Calculated properties

Q: What does r2SCAN give for Li4O (space group P21/m)?
A: The volume is 14 A^3/atom.

Task: estimate the r2SCAN result for Ga2 H4 K3 Mn1 O10 (space group P1, No. 1).
Answer: volume 14 A^3/atom